1. 4H-silicon carbide, Ta_Si, 4H polytype, charge -1, spin 1, on the quasi-cubic site of Si, about C3v symmetry, nucleus: C with 4 Si at 1.88 Å, 4.22 Å from the atom with the most spin, mean of 6 alike: PBEsol on HSE06 geometries ¹³C Fermi contact term a 11.0 MHz, dipolar ¹³C hyperfine coupling constant T (A∥ = a_iso + 2T) 0.47 MHz, Voronoi atomic spin population ρ 0.014 electrons